gaseous ZrClI, name: chloroiodozirconium by ωB97M-V//ωB97X-D3(BJ) (remark: a ground state's spin is unsure) → Zr-centred 5s character of the orbital holding the additional electron in the structurally relaxed anion 58 %, Zr-centred 4d character of the orbital holding the additional electron in the structurally relaxed anion 39 %, √⟨r²⟩ of the excess-electron orbital at the anion's equilibrium structure 2.2 Å